DFT results

Ba2Bi2S5 (C2/m) by r2SCAN+rVV10 → shear modulus μ 18.8 GPa, elastic modulus 50.3 GPa, Poisson's coefficient ν 0.34, calculated density 5.27 g/cm^3, inverse volume compressibility 51.8 GPa, universal anisotropy index A^U 2.0
Nb2Ga (I4/mcm) by DFT (r2SCAN) → shear modulus μ 112 GPa, elastic modulus 278 GPa, Poisson's coefficient ν 0.24, calculated density 8.30 g/cm^3, inverse volume compressibility 179 GPa, universal anisotropy index A^U 0.19
Mg5CrRh6 (Immm) by DFT (r2SCAN) → shear modulus μ 72.1 GPa, elastic modulus 184 GPa, Poisson's coefficient ν 0.28, calculated density 7.56 g/cm^3, inverse volume compressibility 138 GPa, universal anisotropy index A^U 0.21
Hf6CoGe2 (P-62m) by DFT (r2SCAN) → shear modulus μ 69.7 GPa, elastic modulus 179 GPa, Poisson's coefficient ν 0.28, calculated density 12.5 g/cm^3, inverse volume compressibility 138 GPa, universal anisotropy index A^U 0.71
LaMgPt2Si2 (P-3m1) by DFT (r2SCAN) → shear modulus μ 51.6 GPa, elastic modulus 136 GPa, Poisson's coefficient ν 0.32, calculated density 9.00 g/cm^3, inverse volume compressibility 122 GPa, universal anisotropy index A^U 0.48
LaSnF7 (P21/c) by DFT (r2SCAN) → shear modulus μ 24.8 GPa, elastic modulus 61.4 GPa, Poisson's coefficient ν 0.24, calculated density 4.39 g/cm^3, inverse volume compressibility 36.6 GPa, universal anisotropy index A^U 3.4
Mn2Al3 (I4/mmm) by DFT (r2SCAN) → shear modulus μ 70.5 GPa, elastic modulus 174 GPa, Poisson's coefficient ν 0.23, calculated density 4.46 g/cm^3, inverse volume compressibility 108 GPa, universal anisotropy index A^U 0.28
YCo2B6 (Immm) by DFT (r2SCAN) → shear modulus μ 150 GPa, elastic modulus 373 GPa, Poisson's coefficient ν 0.24, calculated density 5.72 g/cm^3, inverse volume compressibility 240 GPa, universal anisotropy index A^U 0.38
Sc4Ru5Al (P4/mmm) by DFT (r2SCAN) → shear modulus μ 65.7 GPa, elastic modulus 173 GPa, Poisson's coefficient ν 0.32, calculated density 7.53 g/cm^3, inverse volume compressibility 159 GPa, universal anisotropy index A^U 0.22
CaGaN (P4/nmm) by DFT (r2SCAN) → shear modulus μ 56.9 GPa, elastic modulus 139 GPa, Poisson's coefficient ν 0.22, calculated density 4.32 g/cm^3, inverse volume compressibility 82.2 GPa, universal anisotropy index A^U 0.19 [measured: CaGaN (phase not stated): density 4.29 g/cm³ (tetragonal)]
ulexite (NaCaB5O6(OH)6·5H2O) by r2SCAN+rVV10 → shear modulus μ 19.7 GPa, elastic modulus 51.4 GPa, Poisson's coefficient ν 0.31, calculated density 2.05 g/cm^3, inverse volume compressibility 43.0 GPa, universal anisotropy index A^U 1.0 [measured: density 1.96 g/cm³ (ulexite)]
NiNb2Te2O10 (P-1) by r2SCAN+U → shear modulus μ 55.3 GPa, elastic modulus 131 GPa, Poisson's coefficient ν 0.18, calculated density 5.73 g/cm^3, inverse volume compressibility 67.4 GPa, universal anisotropy index A^U 0.79
HfTi3Pd2 (P4mm) by DFT (r2SCAN) → shear modulus μ 58.1 GPa, elastic modulus 154 GPa, Poisson's coefficient ν 0.33, calculated density 8.83 g/cm^3, inverse volume compressibility 149 GPa, universal anisotropy index A^U 1.4
HfNbMn2 (I4/mmm) by DFT (r2SCAN) → shear modulus μ 70.0 GPa, elastic modulus 175 GPa, Poisson's coefficient ν 0.25, calculated density 9.30 g/cm^3, inverse volume compressibility 116 GPa, universal anisotropy index A^U 0.79
Mg2RhPd (Fm-3m) by DFT (r2SCAN) → shear modulus μ 62.1 GPa, elastic modulus 159 GPa, Poisson's coefficient ν 0.28, calculated density 7.10 g/cm^3, inverse volume compressibility 118 GPa, universal anisotropy index A^U 0.18
Pr4MgCo (F-43m) by DFT (r2SCAN) → shear modulus μ 16.6 GPa, elastic modulus 43.6 GPa, Poisson's coefficient ν 0.31, calculated density 6.11 g/cm^3, inverse volume compressibility 38.4 GPa, universal anisotropy index A^U 0.16
BiFe2InO6 (R3) by r2SCAN+U → shear modulus μ 69.2 GPa, elastic modulus 181 GPa, Poisson's coefficient ν 0.31, calculated density 7.43 g/cm^3, inverse volume compressibility 152 GPa, universal anisotropy index A^U 0.26
iodine dioxide (P21/c) by r2SCAN+rVV10 → shear modulus μ 21.7 GPa, elastic modulus 52.8 GPa, Poisson's coefficient ν 0.22, calculated density 5.56 g/cm^3, inverse volume compressibility 30.7 GPa, universal anisotropy index A^U 0.61 [measured: density 4.97 g/cm³]
NaAlAs2O7 (P21/c) by DFT (r2SCAN) → shear modulus μ 50.7 GPa, elastic modulus 129 GPa, Poisson's coefficient ν 0.27, calculated density 4.03 g/cm^3, inverse volume compressibility 88.6 GPa, universal anisotropy index A^U 0.51 [measured: NaAlAs2O7 (monoclinic): density 4.02 g/cm³ (directly measured density)]
Zn2GaAl4 (R-3m) by DFT (r2SCAN) → shear modulus μ 27.8 GPa, elastic modulus 75.2 GPa, Poisson's coefficient ν 0.35, calculated density 4.66 g/cm^3, inverse volume compressibility 85.9 GPa, universal anisotropy index A^U 0.31
Sc3Zr3CuTe2 (P-62m) by DFT (r2SCAN) → shear modulus μ 51.6 GPa, elastic modulus 130 GPa, Poisson's coefficient ν 0.26, calculated density 6.10 g/cm^3, inverse volume compressibility 88.5 GPa, universal anisotropy index A^U 0.13
Ag5MgSbO6 (P-31c) by DFT (r2SCAN) → shear modulus μ 34.5 GPa, elastic modulus 94.9 GPa, Poisson's coefficient ν 0.37, calculated density 7.49 g/cm^3, inverse volume compressibility 124 GPa, universal anisotropy index A^U 2.8
SrLa2Ag3 (P4/mmm) by DFT (r2SCAN) → shear modulus μ 18.5 GPa, elastic modulus 48.6 GPa, Poisson's coefficient ν 0.32, calculated density 6.70 g/cm^3, inverse volume compressibility 44.5 GPa, universal anisotropy index A^U 0.07
BaSrMgAs2 (Cmc21) by r2SCAN+rVV10 → shear modulus μ 26.5 GPa, elastic modulus 65.5 GPa, Poisson's coefficient ν 0.24, calculated density 4.40 g/cm^3, inverse volume compressibility 40.1 GPa, universal anisotropy index A^U 0.55